ordered Sc$_{0.5}$In$_{0.5}$N (#160), C substitutional on N (site 2 of 8), substituted fraction x = 1/24 by r2SCAN+D3(BJ)-ATM -> substitution energy 4.16 eV
CdZn3Se4 (Pmm2), In substituting for Zn (site 2 of 2), 1 in 12 by DFT-HSE06 (remark: doubtful: it includes the strain energy of another functional's geometry) -> substitution energy 1.65 eV
Mo$_2$GaC MAX phase (#194), Bi substitutional on Mo, substituted fraction x = 1/16 by DFT-HSE06 -> substitution energy 4.71 eV
CuHg$_2$GaTe$_4$ (#121), Sb substitutional on Te, substituted fraction x = 1/16 by DFT-r2SCAN -> substitution energy 0.78 eV
RuIrO$_4$ (#65), N substitutional on O (next to 2 Ir and 1 Ru), substituted fraction x = 1/16 by r2SCAN+D3(BJ)-ATM -> substitution energy 2.16 eV
Co6Cu (C2/m), Ga substituting for Co (next to 10 Co and 2 Cu), 1 in 30 by DFT-PBEsol -> substitution energy -0.54 eV
ZrNbW$_4$ (#216), Fe substitutional on W, substituted fraction x = 1/16 by DFT-HSE06 -> substitution energy 2.04 eV
InGa$_4$Al$_3$As$_8$ (#6), Cd substitutional on Ga (site 4 of 4), substituted fraction x = 1/16 by DFT-r2SCAN (remark: doubtful) -> substitution energy 1.16 eV